At the DFT-PBEsol level, Sb replacing Si (site 2 of 3) in orthorhombic PdPt3Ca2Si4 in C222, no. 21 (1-in-12 replacement) shows a substitution energy of 1.22 eV. According to sX-LDA, the cubic HfNH(110) surface in F-43m, no. 216 (10.4 Å thick) has a theoretical smallest direct gap of 2.343 eV. At the DFT-r2SCAN level, hexagonal Cu5Ni3Pt2 in P-6m2, no. 187 shows a density of states within about 0.4 eV of the Fermi level of 0.904 states/eV per atom. At the v2-sregTM level, Fe replacing Rh (site 1 of 2) in orthorhombic RhNb in Pmma, no. 51 (1-in-12 replacement) shows a density of states within about 0.4 eV of the Fermi level of 0.935 states/eV per atom. At the r2SCAN+rVV10+SOC level, a neutral La-site vacancy (site 4 of 5) in tetragonal Al3AgLa12 in P4/mmm, no. 123 (pure-element reservoirs, 32-atom supercell) (remark: doubtful: it includes the strain energy of another functional's geometry) shows a formation energy of 0.84 eV. According to mBEEF, the (001) surface of Ni2SnAs in Pmmn (6.5 Å film) (remark: doubtful: it includes the strain energy of another functional's geometry) has a surface energy of 1.00 J/m2. According to DFT-PBEsol, Hf replacing Nb in orthorhombic Mo6NbTaTi in Fmm2, no. 42 (1-in-4 replacement) has a substitution energy of 0.46 eV. According to DFT-r2SCAN, the (001) surface of ZrIr2Si in Cmcm (13.8 Å film) has a surface energy of 2.88 J/m2. At the DFT-r2SCAN level, Li2Al2Se3S in C2 shows an energy of mixing from LiAlS2 and LiAlSe2 in the I-42d structure of 3.534 meV/atom. At the HISS level, the tetragonal CsIF(101) surface in I4/mmm, no. 139 (8.5 Å thick) shows an electron affinity of 2.09 eV. At the PET-MAD-S 1.6 (machine-learned potential) level, Sn replacing Ge (10-fold site) in orthorhombic LaGe5 in Immm, no. 71 (1-in-20 replacement) shows a substitution energy of 0.03 eV. At the DFT-PBEsol level, rhombohedral BeNa2GeCl6 in R3, no. 146 shows a theoretical band gap of 4.01 eV. According to rigid-ion Morse (force field), Mg2Zn2SnSiO8 in C2/m has a volume of 10.7 Å³/atom. According to DFT-HSE06, the orthorhombic PbO2(010) surface in Pnnm, no. 58 (12.5 Å thick) has an electron affinity of 7.64 eV. According to r2SCAN+SOC, Pb replacing Mg in orthorhombic AlPd5Mg2 in Pbam, no. 55 (1-in-8 replacement) (remark: doubtful: it includes the strain energy of another functional's geometry) has a substitution energy of 1.54 eV. At the PET-OMAD-S (machine-learned potential) level, hexagonal LiBC in P-6m2, no. 187 shows a bulk modulus of 149 GPa. According to BEEF-vdW, the (100) surface of V4FeGe3 in I4/mcm (9.4 Å film) (remark: doubtful) has a net magnetic moment of 0.44 μB/atom. According to DFT-PBEsol, V substituting for Hf in HfCrSi in Pnma (1 in 8) has a density of states within about 0.4 eV of the Fermi level of 0.739 states/eV per atom. According to DFT-HSE06, Zn replacing Cd (site 1 of 6) in rhombohedral Cd6MgTe7 in R3m, no. 160 (1-in-18 replacement) has a theoretical widest gap near the Fermi level of 1.650 eV and a theoretical gap between filled and empty levels of 1.650 eV. According to DFT-r2SCAN, the tetragonal Pd7Nb(100) surface in I4/mmm, no. 139 (9.8 Å thick) has a density of states within about 0.2 eV of the Fermi level of 0.632 states/eV per atom. At the rVV10 level, an isolated sheet of monoclinic TeSe2 in C2/m, no. 12 (3-layer stack) shows a mean electron effective mass of 0.20 m_e. At the PET-MAD-S 1.6+D3(BJ) (machine-learned potential) level, a neutral Cl-site vacancy (site 1 of 2) in orthorhombic PbCsCl3 in Pnma, no. 62 (pure-element reservoirs, 40-atom supercell) shows a formation energy of 3.70 eV. According to DFT-PBEsol, the monoclinic Cd2PbSeTe2(010) surface in Cm, no. 8 (11.3 Å thick) has a surface energy of 0.23 J/m2. At the DFT-r2SCAN level, the hexagonal CoRu3(10-10) surface in P63/mmc, no. 194 (13.7 Å thick) (remark: doubtful: it includes the strain energy of another functional's geometry) shows a surface energy of 2.76 J/m2.